Computed values

Within AM05, a neutral Au-site vacancy in hexagonal Pd5AuIn3 (P6_3/mcm, #193) (36 atoms/cell) is found to have a density of states within about 0.4 eV of the Fermi level of 0.364 states/eV per atom.
tetragonal ScVAu4 (P4/mmm, #123) was studied in DFT-r2SCAN, where its density of states within about 0.4 eV of the Fermi level equals 0.460 states/eV per atom, its spin polarisation near the Fermi level equals 30.52 % and its largest spin moment on one atom equals 2.128 μB.
Within DFT (LDA), orthorhombic Zr3Co3ZnHg2 (Amm2, #38) is found to have a density of states within about 0.4 eV of the Fermi level of 0.852 states/eV per atom, a spin polarisation near the Fermi level of -0.99 % and a largest spin moment on one atom of 0.115 μB.
Within HSE06+D3(BJ), a neutral Se-site vacancy (site 3 of 3) in trigonal TaPtSSe3 (P3m1, #156) (24 atoms/cell) is found to have a density of states within about 0.4 eV of the Fermi level of 0.299 states/eV per atom.